PBEsol run on RbHS (space group No. 63), +1% equibiaxial strain in (001) finished: elastic strain energy = 0.339 meV/atom, average in-plane stress (tensile positive) = 0.217 GPa
TM run on ordered Ga₀.₂₅Al₀.₇₅N (space group No. 166), -2% equibiaxial strain in (0001) finished: elastic strain energy = 15.58 meV/atom, average in-plane stress (tensile positive) = -14.99 GPa
WC run on ZnTe (space group No. 181), uniaxial strain ∥ [0001]: +2.25%, transverse dimensions constant finished: elastic strain energy = 3.647 meV/atom, uniaxial stress σ (positive in tension) = 2.079 GPa
PBEsol run on chalcopyrite CdSiP₂, -1% equibiaxial strain in (100) finished: elastic strain energy = 1.553 meV/atom, average in-plane stress (tensile positive) = -1.200 GPa
r²SCAN+D3(BJ) run on BiSbOS₂ (space group No. 129), -1.5% equibiaxial strain in (001) finished: elastic strain energy = 6.252 meV/atom, average in-plane stress (tensile positive) = -3.298 GPa
PBEsol run on ordered Ba₀.₅Sr₀.₅CuSF (space group No. 99), [110]–[001] shear strain: +3.6% finished: elastic strain energy = 2.848 meV/atom, σ_shear = 1.472 GPa
PET-MAD-S 1.6 (machine-learned potential) run on Li₄AgCl₅ (space group No. 160), ε_[11̄00] = +2%, uniaxial finished: elastic strain energy = 0.486 meV/atom, uniaxial stress σ (positive in tension) = 0.389 GPa
PET-OMat-S (machine-learned potential) run on ordered AlP₀.₇₅As₀.₂₅ (space group No. 160), -1% equibiaxial strain in (0001) finished: elastic strain energy = 2.389 meV/atom, average in-plane stress (tensile positive) = -1.806 GPa
PBEsol run on Sr4CdHgAs4 (space group Cm), +1% biaxial strain in the (001) plane, other dimensions held finished: elastic strain energy = 2.005 meV/atom, average in-plane stress (tensile positive) = 1.124 GPa
GFN1-xTB (tight binding) run on Si₃Ge₂Sn (space group No. 156), ε_[0001] = -0.8%, uniaxial finished: elastic strain energy = 0.573 meV/atom, uniaxial stress σ (positive in tension) = -0.953 GPa
SevenNet-l3i5+D3(BJ) (machine-learned potential) run on MgCd₃Hg₂S₆ (space group No. 156), ε_[112̄0] = -0.8%, uniaxial finished: elastic strain energy = 0.187 meV/atom, uniaxial stress σ (positive in tension) = -0.301 GPa
SevenNet-0 (machine-learned potential) run on FeCr₂S₄ (space group No. 12), -1.6% equibiaxial strain in (001) finished: elastic strain energy = 2.185 meV/atom, average in-plane stress (tensile positive) = -1.681 GPa
Stillinger-Weber (force field) run on 8H-ZnS (space group No. 186), ε_biax = +1.6% in the (112̄0) plane, all other strains zero finished: elastic strain energy = 4.925 meV/atom, average in-plane stress (tensile positive) = 2.369 GPa
optB88-vdW run on H₃SBr (space group No. 160), ε_[11̄00] = +3%, uniaxial finished: elastic strain energy = 1.015 meV/atom, uniaxial stress σ (positive in tension) = 0.729 GPa
PBEsol run on Sr2PbO4-type Cd₂SnO₄, -1.2% equibiaxial strain in (100) finished: elastic strain energy = 2.652 meV/atom, average in-plane stress (tensile positive) = -2.836 GPa
HSE06 run on Ag₂CuAsTe₄ (space group No. 82), +1% equibiaxial strain in (110) finished: elastic strain energy = 1.324 meV/atom, average in-plane stress (tensile positive) = 0.709 GPa